Calculated properties

When anti-site disordering in Al₃Ir (space group No. 194) (chemical long-range order 0.75 on a scale from 0 for random to 1 for ordered) is calculated with DFT (PBEsol) (remark: the perfect host distorts too; the lattice partly rebuilt itself on relaxing), the shortest Ir–Ir distance is 2.67 angstrom, the minimum interatomic distance r_min for Ir-Al pairs is 2.34 angstrom and the shortest Al–Al distance is 2.47 angstrom.